Simulation summary

Q: What does HSE06 on r²SCAN geometries give for an In atom (bonded to 6 O at 2.11 to 2.32 Å) in amorphous 5:1:3 indium-gallium-zinc oxide (quenched sample no. 2, free of defects) (remark: such values missed their lab check, which had only other elements; a learned potential made the glass)?
A: The C_Q (e²qQ/h) of ¹¹⁵In is 205 MHz.

Q: What does HSE06 on r²SCAN geometries give for a Zn atom (neighbours O at 1.93, 1.96, 2.00 and 2.03 Å; nearest metal Zn at 2.91 Å; 5.93 Å from the defect) at an O vacancy holding one H (charge 0; as H on metal; the missing O was bonded to 1 Ga and 2 Zn; nearest metals Ga at 1.6 Å, Zn at 2.1 Å, Zn at 2.9 Å, Zn at 3.1 Å and Zn at 3.5 Å) in Ga-Zn-O in the amorphous phase (Ga:Zn at. ratio 1:5) (remark: not checked against measurements; a learned potential made the glass; the isotropic part lacks core polarization; this form is never the stable one in HSE06)?
A: The ⁶⁷Zn isotropic hf coupling is 5.4 MHz, the smallest-magnitude ⁶⁷Zn A-tensor principal component is 5.1 MHz, the ⁶⁷Zn HFC tensor principal value of intermediate magnitude is 5.3 MHz and the largest-magnitude principal value of the ⁶⁷Zn hyperfine tensor is 5.8 MHz.

Q: What does r²SCAN with semicore states give for an In atom (bonded to 5 O at 2.04 to 2.64 Å) in low-density amorphous structure of InGaZnO₄ at 5.24 grams per cubic centimetre (quenched sample no. 4, free of defects) (remark: such values missed their lab check, which had only other elements; a learned potential made the glass)?
A: The C_Q (e²qQ/h) of ¹¹⁵In is -280 MHz.

Q: What does r²SCAN+rVV10 give for the etch step (*Si)SiCl3 + HCl(g) → *SiH + SiCl4(g) (HCl breaking the last Si-Si back bond; once the site has reacted with 2 Cl2; Ge in place of one of the site's Si neighbours) on mono-Cl-terminated Si(100)-(2×1) (one Cl bonded to each dimer atom) (periodic surface cell, 1.18 nm² in area) (remark: includes the strain of a crowded layer; other bonds change too; the saddle covers only a later part of the step)?
A: The Si-Cl separation at the saddle point (bond formed in the reaction) is 2.77 Å, the Si-H separation at the saddle point (bond formed in the reaction) is 1.78 Å, the Cl-H separation at the saddle point (bond broken in the reaction) is 1.58 Å, the Si-Si distance at the transition state, a bond that the reaction breaks is 5.14 Å and the lower bound on the imaginary-mode wavenumber of the transition state is 548 cm⁻¹.

Task: estimate the CCSD(T)//ωB97X-D3(BJ) result for the gas-phase dissociative ionization e⁻ + GeCl2(NH2)2 → GeCl2(NH2) + NH2⁺ + 2 e⁻ (remark: not checked against measurements).
Answer: thermochemical onset at 0 K 14.85 eV

Task: estimate the ωB97M-V//ωB97X-D3(BJ) result for gaseous SiCl(SH) (name: chloro(sulfanyl)silicon).
Answer: ground-state 2S + 1 value 1

Q: What does HSE06 ΔSCF on r²SCAN+rVV10 geometries give for an F atom (in ClF; bonded to Cl) of reacted ClF3 (split into ClFO (with O from the slab, with no bond to the surface) and 2 × F (on Si)) on dried a-SiO₂ slab with a free OH coverage of 1.4 nm⁻² and strained Si exposed at the surface (θ = 0.69 nm⁻²) (remark: not checked against measurements; one small patch, and a learned potential made the glass; the surface is metastable, as it has a lower form; other products may be lower; less sure, as electrons probably drifted into a level that the hole pulls down)?
A: The F 1s binding energy minus the mean 1s binding energy of the inequivalent F atoms bonded to Cl in gaseous ClF₃ is -0.59 eV.

Q: What does LAK on r²SCAN geometries give for a Ga atom (neighbours O at 1.85, 1.87, 1.95 and 1.96 Å; H at 2.00 Å; nearest metal Ga at 3.12 Å; 1.83 Å from the defect) at an O vacancy holding one H (charge 0; as H on metal; the missing O was bonded to 3 Ga; nearest metals Ga at 1.8 Å, Ga at 2.0 Å, Ga at 2.6 Å, Ga at 2.7 Å and Ga at 3.0 Å) in amorphous Ga2O3 (remark: a learned potential made the glass; it may ionize in a larger cell; this form is never the stable one in HSE06)?
A: The s-channel spin population in the atom's projector augmented-wave sphere is 0.014 electrons, the p-electron spin moment of the atom within its PAW sphere is 0.008 electrons and the nd↑ − nd↓ in the atom's PAW sphere is 0.001 electrons.

Q: What does RPBE give for Si substituting for Mo at the coincidence interface of tetragonal MoSi₂(110) with Ti-terminated TiN(111) (1 antisite/0.71 nm², 4:9 surface-cell match, twist angle 0.1°, strain in TiN of 0.9% and 0.6%) (remark: the same calculation in r2SCAN missed its lab check; an idealized interface, with no sites tried inside the TiN; the conductor would break within itself first)?
A: The change in work of separation per antisite atom from the Rice–Wang model, antisite on the TiN fracture surface, negative for embrittlement is -0.49 eV.

Q: What does rev-vdW-DF2//r²SCAN+rVV10 give for the ligand transfer F* + NbCl5 → Cl* + NbFCl4, which hands Cl to a top Zn atom (originally bonded to 4 F and 1 O) on fluorinated wurtzite ZnO(10-10), with 11.9 F per nm² (1.34 nm² cell) (remark: r2SCAN+rVV10 missed its lab check on barriers; a higher saddle may lie on the way; a ligand has nearly transferred in the adsorbed state; a lower path may exist; much of the barrier may be the way back from a partly reacted state; the surface is metastable, as it has a lower form)?
A: The ΔE‡ relative to the adsorbed state is 0.19 eV.

Task: estimate the ωB97X-D3(BJ) result for the transition structure for MoH(SiH₃)(CO)₅ formation from Mo(CO)₅ and SiH₄ by gas-phase oxidative addition (step 2 of 2 along the singlet reaction coordinate).
Answer: Si-H internuclear distance for the bond broken in going from reactants to products 3.03 Å, bond order (Mayer) of the Si–H bond broken on going from reactants to products 0.00, r_Mo–Si (bond formed during the reaction) 2.60 Å, Mayer bond order of the Mo–Si bond formed in the reaction 0.70, r_Mo–H (bond formed during the reaction) 1.74 Å and Mayer bond order of the Mo–H bond formed in the reaction 0.71

Task: estimate the rev-vdW-DF2//r²SCAN+rVV10 result for the reaction HCOOH → CHO2* + H* (by C-H scission, on the surface's metal atoms) on clean (100) surface of TiN (1.16 nm² of surface per supercell) (remark: r2SCAN+rVV10 missed its lab check on barriers).
Answer: ΔE‡ (from the adsorbed state) 1.20 eV and transition-state energy relative to the separated reactants 0.20 eV